DFT results

* ordered Ga₀.₁₂₅Al₀.₈₇₅N (space group Cm), K replacing Al, ordered compound, not a random alloy, Wyckoff site 2a, 4 × N at d_avg = 1.90 Å: DD-RSH-CAM nearest-neighbour distance d_NN of K (neighbour: N), charge +2 2.34 Å, magnitude of the K displacement from its lattice site for defect charge +2 0.02 Å, nearest-neighbour distance d_NN of K (neighbour: N), charge +1 2.33 Å, magnitude of the K displacement from its lattice site for defect charge +1 0.09 Å, nearest-neighbour distance d_NN of K (neighbour: N), charge 0 2.31 Å, magnitude of the K displacement from its lattice site for defect charge 0 0.16 Å
* hydrolytic cleavage of the Si-O linkage of Si(C₆H₅)(OH)₂-OSiH₃ by water, assisted by H₃PO₄(aq) (cluster model, low-k film or silane monolayer), 3 additional explicit water molecules, 1 M etchant, associative mechanism: ωB97M-V/C-PCM//B3LYP-D4 (remark: this method missed its lab check) ΔG‡(25 °C, largest rise from reactants or any earlier minimum) 91.8 kJ mol⁻¹, log10 of the Eyring rate constant per bond (s⁻¹) at 25 °C and 1 M etchant -3.3
* GaAs (gallium arsenide), Ni replacing Ga, 1×10^20 uncharged defects per cm³, each with 3 unpaired electrons: r2SCAN + T-matrix and Boltzmann transport (remark: this method missed its lab check; leaves out scattering by the defect's spin or reorientation) κ_L at 200 K 54.4 W/(m K), κ_L at 400 K 26.9 W/(m K), κ_L at 600 K 17.4 W/(m K)
* adsorbate-free β-Si₃N₄(0001), Si atom (in C2H7Si; bonded to H and 2 C, and to N of the surface) of reacted SiHMe3 (split into C2H7Si (on N and Si) and CH3 (on Si)), coverage = 0.67/nm2: r2SCAN+rVV10 (remark: the surface is metastable, as it has a lower form; other products may be lower) r(Si-H) 1.60 Å, smallest bonded Si–C distance 1.84 Å, maximum Si–C bond length 1.85 Å, Si(adsorbate)-N(surface) bond distance 1.72 Å, vertical position with respect to the top non-H surface atom prior to adsorption 1.3 Å
* Y at the Σ17 (530)[001] symmetrical tilt grain boundary in body-centred cubic Mo, 1 solute atom per 0.87 nm²: RPBE (remark: the same calculation in r2SCAN missed its lab check) solute segregation energy to the lowest-energy site from a substitutional site in bulk Mo (negative if bound) -1.31 eV
* the first transition state in the aqueous cleavage of the Al-P bond of AlCl2(H2O)-PH2 (a cluster model of AlP) by HF, 3 further explicit waters, etchant at 1 mol/L, a path on which the metal first binds the new group; at this point: 3 H transfers: ωB97M-V/SMD//B3LYP-D4 WBI(Al–P_leaving) 0.65, IAO charge on the central Al atom 1.05 e, charge of the departing P atom in the intrinsic atomic orbital basis -0.12 e
* amorphous SiO₂ surface carrying 4.1 × 10¹⁴ OH/cm², band of the antisymmetric C-H stretch of CH3 bonded to C (mixed with the antisymmetric C-H stretch of CH3 bonded to N; 3 modes per cell) at the reacting site before the step (O)2Hf(NEtMe)2* + H2O → (O)2Hf(NEtMe)(OH)* + HNEtMe (earlier: Hf(NEtMe)4 binds at O-H and loses NEtMe as HNEtMe, then the grafted group loses NEtMe as HNEtMe to another O-H), cell covering 1.5 square nanometres: r2SCAN+rVV10 (remark: not checked against measurements; one small patch, and a learned potential made the glass) surface-normal component of the infrared intensity per cell 3.5 km/mol
* AlN(0001), with three F for every four top Al atoms, surface F atom (bonded to Al; 0.1 Å below the adsorbate-free surface's top heavy atom; one of 2 alike) beside intact adsorbed CO, coverage 1.00 per nm²: r2SCAN on r2SCAN+rVV10 geometries (remark: the slab has an unscreened polarization field; a bond of the surface opens) ground-state q_Bader(F) -0.85 e, Bader charge of F with the core hole (hole charge included) -0.01 e, difference between the highest and lowest initial-state F 1s shifts of like atoms 0.18 eV
* bare, unpassivated (101̄0) GaN, surface N atom (bonded to 3 Ga, and to Si of the adsorbate; level with the adsorbate-free surface's top heavy atom) beside intact adsorbed SiF4, coverage = 1.01/nm2: r2SCAN on r2SCAN+rVV10 geometries (remark: partly dissociated, with a bond stretched by over 18%) ground-state q_Bader(N) -1.86 e, Bader charge of N with the core hole (hole charge included) -1.48 e
* AlP (space group F-43m) doped with 7.6×10²⁰ cm⁻³ Ge occupying 3.12% of the P sublattice, periodic doping, neutral charge state, lattice vectors held at pristine r2SCAN values, -43m symmetry at the dopant, SOC off: HSE06 on r2SCAN geometries (remark: not checked against measurements; another form is close in energy, and other methods may prefer it; its carriers are neither clearly free nor bound; the valence band edge is ill-defined) calculated average energy above E_v of the dopant-induced gap band in the majority-spin channel 0.13 eV, calculated bottom of the majority-spin impurity band in the band gap, measured from the valence band maximum -0.07 eV, calculated top of the majority-spin in-gap impurity band relative to the VBM 0.23 eV, filling fraction of the dopant-induced majority-spin band in the gap 100 %, in-gap IB weight on Ge (majority spin, ↑) 23 %, contribution of the atoms neighboring Ge to the majority-spin in-gap impurity band 12 %
* the intermediate in the aqueous cleavage of the Si-O bond of Si(OH)3-OSi(OH)2F (a cluster model of SiO2) by HF2⁻, 3 further explicit waters, etchant at 1 mol/L, associative path; at this point: adduct: B3LYP-D4/C-PCM silicon–oxygen separation along the bond to the leaving group 1.717 Å, silicon–fluorine distance in the new bond 1.765 Å, angle between the newly formed bond and the leaving-group bond 179 deg
* dimerized Ge(100)-(2×1), θ(H) = 1 ML, one H on every dimer atom, reaction Ge-H* + Ti(NMe2)4 → Ge-NMe2* + TiH(NMe2)3 (ligand's swap with surface hydrogen), cell cross-section 1.28 nm² parallel to the surface: RPBE//r2SCAN+rVV10 (remark: not checked against measurements) ΔE_ads before reaction (negative if bound) 0.61 eV, reaction energy from separated reactants to separated products 1.10 eV, E(adsorbed products) − E(separated reactants), before desorption 2.15 eV, energy of desorption of the gaseous product -1.05 eV
* hafnon (hafnium silicate), pair made of B replacing Si and an O vacancy, charge +2, spin 1/2, about Cs symmetry, nucleus: O with 1 Si at 1.63 Å and 2 Hf at 2.09 to 2.40 Å, 2.57 Å from the atom with the most spin, mean of 2 alike: HSE06 p contribution to the site's PAW-sphere spin magnetisation 0.056 electrons
* amorphous phase of SrTiO₃, reaction Ti-O + H2 → Ti-H + H-O of one molecule with one Ti-O bond, attack on Ti in one TiO5 unit, breaking a representative 1.74 Å bond to O with 1 Ti and 3 Sr neighbors at 111°, 127° and 142° to that bond: r2SCAN on r2SCAN+rVV10 geometries (remark: the same calculation in r2SCAN+rVV10 missed its lab check on reaction energies; a learned potential made the glass; other bonds change too; the search is unsure in glasses with a metal; reducing the cations instead may be far more favourable; the attacked bond doesn't fully break) product-state energy with the free molecule plus empty glass as the zero of energy (negative = more stable) 0.86 eV
* uncovered (110) face of tantalum, O atom (in C4O4W; bonded to C) of the adsorbed product of the step W(CO)5* → W(CO)4* + CO* (earlier: W(CO)6 dissociates at its bond to CO), coverage = 0.81/nm2: PBEsol ΔSCF on r2SCAN+rVV10 geometries (remark: its lab check passed, but had no case like this; the product may have lower forms; a charge-transfer final state, so the main line may lie higher) E_B(O 1s) (E_F = 0, calibrated to one experimental line) 532.04 eV
* F adatom on Si-terminated Mo₃Si(110) at an Si precoverage of 17.7 nm⁻², 1.35 nm² of surface per periodic cell: rev-vdW-DF2 (remark: the search may have missed a lower arrangement of the layer) d(F_ads–Si_surf), shortest 1.63 Å
* baddeleyite (zirconia), pair made of Si replacing Zr and Si replacing Zr, C1-symmetric defect with net charge 0: RPBE at r2SCAN's lattice mean distance from Si to 4 O neighbours for the defect's Si with the shorter distance to its nearest O, 72-site cell, one k-point 1.668 Å, mean distance from Si to 3 O neighbours for the defect's Si with the longer distance to its nearest O, 72-site cell, one k-point 1.798 Å
* ZrSiO4 (space group I41/amd), B on Zr's site: r2SCAN with HSE06 band edges (remark: the host's gap may be too narrow; the carriers probably lie mostly on the host's atoms; this method missed its lab check) charge-state transition level (2+/3+) referenced to the VBM 0.58 eV, charge-state transition level (2+/3+) under the CBM 5.87 eV
* In-Ga-O in the amorphous phase (In:Ga at. ratio 3:1), In atom (bonded to 5 O at 2.09 to 2.22 Å) (the higher in coupling of 2 such), quenched structure 6, no defects: LAK on r2SCAN geometries (remark: such values missed their lab check, which had only other elements; a learned potential made the glass) ¹¹⁵In C_Q 196 MHz
* bare Rh(111), surface Rh atom (bonded to 9 Rh, and to F of the adsorbate; level with the adsorbate-free surface's top heavy atom; one of 5 alike) beside the adsorbed product of the step WF6 → WF5* + F*, coverage 1.01 per nm²: r2SCAN ΔSCF on r2SCAN+rVV10 geometries (remark: its lab check passed, but had no case like this; the product may have lower forms) E_B(Rh 3d5/2) (E_F = 0, calibrated to one experimental line) 306.87 eV, XPS chemical shift of Rh 3d5/2 from the substrate component -0.35 eV, Rh 3d5/2 initial-state shift vs. the substrate line -0.38 eV, relaxation contribution to the Rh 3d5/2 chemical shift with respect to the substrate peak 0.03 eV
* bare CoSi2(111), ending in a Si-Co-Si trilayer, ordered monolayer of the carboxylic acid C5H10O2 (R-COOH → RCOO* + ½ H2, R = butyl), 5.47 molecules per square nanometre, with 2 in the computational cell: rev-vdW-DF2 (remark: this kind of calculation missed its lab check; such changes were mostly too negative; includes a rearrangement of the surface) work-function modification Δϕ due to the coating -3.03 eV
* the aqueous cleavage of the Si-O bond of SiF3-OHf(OH)3 (a cluster model of a silicate of Hf) by F⁻, 3 further explicit waters, etchant at 1 mol/L, associative path: ωB97M-V/SMD//B3LYP-D4 (remark: this method missed its lab check; the metal has fewer neighbors than in many solids, so may react far more easily than its film; the metal may hold too few waters; forms with a further bridge, which can be much lower, were left out) gas-phase electronic contribution to ΔG‡ at 25 °C 61.3 kJ mol⁻¹, continuum solvation term of the activation Gibbs energy ΔG‡ at 25 °C -2.5 kJ mol⁻¹, zero-point energy contribution to the Gibbs free energy of activation at 25 °C -17.6 kJ mol⁻¹, thermal contribution to the activation enthalpy (excluding zero-point energy) at 25 °C -2.3 kJ mol⁻¹, ΔG‡ − ΔH‡ at 25 °C (entropic term, −TΔS‡) 3.8 kJ mol⁻¹
* TS2 for aqueous Ge–O hydrolysis of Ge(OH)₃-OGe(OH)₃ (GeO₂ cluster model) by H2O, 1 further explicit water, in pure water, associative path; at this point: Ge-O breaks and 2 H transfers: ωB97M-V/SMD//B3LYP-D4 WBI(Ge–O_leaving) 0.51, IAO charge on the central Ge atom 1.73 e, charge of the departing O atom in the intrinsic atomic orbital basis -0.94 e
* NH₂NH adsorbed on the MeCp-precovered Ir(211) surface (1.6 MeCp/nm²), 1.82 nm² of surface per periodic cell: rev-vdW-DF2 d(N_ads–Ir_surf), shortest 2.01 Å, length of the N–H bond in the adsorbed state 1.03 Å, d(N–N) in the adsorbate 1.45 Å
* Si(100)-(2×1) surface with all dimers doubly occupied by Cl (one per dimer atom), recoil ejection of SiCl from the surface, kick 25° from the outward normal at a random open azimuth to SiCl as a whole, 3 Si-Si bonds to the surface, Si 1.94 Å below the highest atom, 1.18 nm² cell at 0 K, one trajectory at 9.442 eV recoil: r2SCAN molecular dynamics out-of-plane translational kinetic energy of the SiCl group at time 145.93 fs 0.71 eV, out-of-plane translational kinetic energy of the SiCl group at time 179.79 fs 0.63 eV, out-of-plane translational kinetic energy of the SiCl group at time 214.77 fs 0.60 eV, out-of-plane translational kinetic energy of the SiCl group at time 253.08 fs 0.58 eV, out-of-plane translational kinetic energy of the SiCl group at time 292.35 fs 0.55 eV
* the reaction Ni(CH2CHCH2)* + O* → Ni* + CH2CHCH2O* on Ni(111): r2SCAN+rVV10//rev-vdW-DF2 (remark: this method puts whole depositions too far uphill) reaction energy at infinite separation of the adsorbed species 0.54 eV
* reaction Co(acac)2* → Co(CH3C(O)CHC(CH2)O)(acac)* + H* on Co/Si-terminated CoSi(100) precovered with 1.9 acac per nm², 1.56 nm² cell, acac: acetylacetonate: harmonic transition-state theory on rev-vdW-DF2 (remark: this method missed its lab check on clean surfaces' barriers; may be too fast, as any rise to the separated fragments isn't counted) log10(k_f/s⁻¹) at 200 °C 0.4, log10(k_f/s⁻¹) at 300 °C 2.4, log10(k_f/s⁻¹) at 400 °C 3.8
* H transfer from adsorbed Si₃H₈ to the surface, leaving adsorbed SiH₃SiH₂SiH₂, on Si-terminated C54-TiSi₂(111) already bearing 4.4 CH₃CH(CH₃)O per square nanometer, 1.36 nm² of surface per periodic cell: harmonic transition-state theory on rev-vdW-DF2 (remark: this method missed its lab check on clean surfaces' barriers; the layer has a lower arrangement that the search missed; the saddle has no imaginary mode on a rigid slab; the surface itself rearranges; counts from the reactant's rearranged layer; the top may be too high, as its layer is in a higher form than the reactant's; the search may have missed a lower arrangement of the layer; the barrier may be too low, as DFT didn't follow the whole path) log10 of the reactive uptake coefficient at 300 °C, excluding site blocking by the layer -21.3
* Si₀.₅Ge₀.₅(100)-(2×1):Cl (one Cl per dimer atom), etch step H(g) → H (on the site's neighbour Si), with the surface's Si-Si parted (the first reaction of H• near the Ge-Si back bond of (*Ge)(*Si)(*SiCl)GeCl), near the site: one Si that starts bonded to Si at 2.35, Si at 2.37, Si at 2.38 and Ge at 2.41 Å, 1.22 nm² cell: r2SCAN+rVV10 (remark: one random arrangement of the alloy) outward dipole moment of the cell with the products adsorbed, relative to the unreacted surface -0.05 e Å
* Mo₄₅Si₃₀O₂₅ in the amorphous state, quenched from the melt, no thermal motion: LDA + Kubo-Greenwood on PBEsol geometries (remark: the same calculation in r2SCAN missed its lab check on glasses; its elements have begun to separate, so it may depend on the cell's size; a learned potential made the glass) residual electrical resistivity ρ_res 275 μΩ cm
* amorphous indium gallium zinc oxide with an atomic ratio of In:Ga:Zn = 1:4:1, O atom (bonded to 1 In and 2 Ga; 2.71 Å from the defect) at an O vacancy holding one H (charge +1; as H on metal; the missing O was bonded to 1 In and 2 Ga; nearest metals Ga at 2.1 Å, In at 2.5 Å, Ga at 2.6 Å, Ga at 3.2 Å and Ga at 3.4 Å): r²SCAN (remark: such values missed their lab check; a learned potential made the glass) C_Q(¹⁷O) -4.57 MHz, quadrupolar asymmetry 0.68
* In-Zn-O in the amorphous phase (In:Zn at. ratio 2:1), In atom (bonded to 5 O; 3.98 Å from the defect) at an O vacancy holding one H (charge +1; as H on metal; the missing O was bonded to 3 In and 1 Zn; nearest metals Zn at 2.0 Å, In at 2.1 Å, In at 2.2 Å, In at 2.8 Å and In at 3.5 Å): r²SCAN (remark: not checked against measurements; a learned potential made the glass; without the cell's charged background, about 0.2 eV higher per unit of positive charge; with the core hole its sign may differ) In 1s binding energy shift without final-state effects, relative to the In average in the defect-free film 0.22 eV, initial-state In 1s core-level binding energy shift relative to the same atom in the defect-free structure 0.30 eV